PBEsol run on Ba3Au2Hg2As4 (P-3m1) finished: formation energy = -0.74 eV/atom
r2SCAN run on Hf2ZrVN2 (Pm) finished: volume = 14.3 Å³/atom
optPBE-vdW run on SrSbAsO6 (P312) finished: volume = 14.0 Å³/atom
PBEsol run on CdZn5SSe5 (Cm), +2.4% shear strain between [001] and [010] finished: energy relative to the unstrained cell = 0.937 meV/atom, shear stress = 0.552 GPa
r2SCAN run on Ti3VNiZn (Imm2) finished: density = 6.019 g/cm³, mean distance to the nearest neighbour = 2.623 Å, lattice constant a = 4.198 Å, lattice constant b = 4.201 Å, lattice constant c = 19.94 Å, mean distance from Ti to its 12 nearest neighbours = 2.789 Å
r2SCAN+rVV10 run on TiFeNiSi2 (I-4m2) finished: volume = 12.7 Å³/atom
r2SCAN run on SnGeO4 (Pmmm) finished: lowest optical phonon at the zone centre (negative if imaginary) = 91.60 cm⁻¹
WC run on Au3Ge (Pm-3m) finished: density of states within about 0.2 eV of the Fermi level = 0.288 states/eV per atom
BEEF-vdW run on TiNbRu3Al (Amm2) finished: density of states within about 0.2 eV of the Fermi level = 0.218 states/eV per atom
r2SCAN+rVV10 run on NaMgLaAg (F-43m) finished: calculated band gap = 0.00 eV
HSE06 run on TaNbV3 (Cm), under 12 GPa finished: density of states within about 0.2 eV of the Fermi level = 0.888 states/eV per atom
MACE-MPA-0 (machine-learned potential) run on ordered TiPtGe0.5Si0.5 (R3m), (0001) biaxial strain, ε = -1% finished: volume = 17.4 Å³/atom
r2SCAN run on GaAl2Sb3 (P3m1), under 8 GPa finished: volume = 26.2 Å³/atom
r2SCAN run on Ni3CuAl2 (P3m1) finished: magnetic moment = 0.13 μB/atom
HSE06 run on Rb3NaAuICl2 (Pm), under +2.25% shear between [100] and [010] finished: calculated smallest direct gap = 3.834 eV, energy relative to the unstrained cell = 0.017 meV/atom, shear stress = 0.034 GPa
MACE-MPA-0 (machine-learned potential) run on La3Ni2 (Fmmm) finished: highest zone-centre vibration of the computed cell = 101.1 cm⁻¹
TASK run on GaAlAsBi (Pmc21) (remark: doubtful: the gap is so narrow that the bands may be inverted) finished: electron effective mass = 0.04 m_e
rev-vdW-DF2 run on TlSbTeO6 (P312), +1% biaxial strain in the (0001) plane finished: calculated smallest direct gap = 1.797 eV
PBEsol+DMFT run on CdMnTe2 (Pmm2), cell parameters taken from CdZnTe2 finished: largest lasting moment of a d shell in the paramagnet = 4.792 μB, largest instantaneous moment of a d shell = 4.813 μB
rVV10 run on indium monoselenide (InSe) (I4/mmm) finished: volume = 26.4 Å³/atom
r2SCAN run on TaNb2Au6 (R-3m), under 2 GPa finished: lowest optical phonon at the zone centre (negative if imaginary) = 52.30 cm⁻¹
PET-OMat-S (machine-learned potential) run on InB5P6 (R3) finished: bulk modulus = 127 GPa
PBEsol run on ZrZnBi (I4/mmm) finished: volume = 22.0 Å³/atom
MACE-MPA-0 (machine-learned potential) run on Mg6CdZnS8 (P4/mmm) finished: bulk modulus = 72 GPa
PBEsol run on TaRuO4 (Cmmm) (remark: doubtful) finished: volume = 11.1 Å³/atom
PBEsol run on SrThBr6 (R-3), (0001) biaxial strain, ε = -2% finished: calculated band gap = 4.03 eV
PET-MAD-S 1.6 (machine-learned potential) run on InGa4P2Sb3 (R3m) finished: shear modulus (Hill average) = 32.64 GPa, Young's modulus (Hill average) = 82.08 GPa, elastic constant C11 = 103.4 GPa, elastic constant C12 = 34.44 GPa, elastic constant C13 = 28.47 GPa, elastic constant C33 = 118.1 GPa
PBEsol run on Mn3Mo (Immm), (001) biaxial strain, ε = -2.4% finished: volume = 11.6 Å³/atom
r2SCAN+SOC run on MgRhPdGa (F-43m) finished: formation energy = -0.72 eV/atom
PBEsol run on CaPd2Sn (R-3m), under uniaxial strain of +1.5% in the [1-100] direction finished: lowest optical phonon at the zone centre (negative if imaginary) = 74.27 cm⁻¹
PBEsol run on CaCu2Se2 (P-3m1) (remark: doubtful) finished: mean electronic relative permittivity = 10.28, long-wavelength refractive index (mean over directions) = 3.206
r2SCAN run on ZrWV2 (Fm-3m) finished: density of states within about 0.2 eV of the Fermi level = 1.564 states/eV per atom, mean Fermi velocity = 3.859 10⁵ m/s, Drude plasma energy (mean over directions) = 6.785 eV, resistivity times mean free path, ρλ (mean over directions) = 4.796 10⁻¹⁶ Ω m²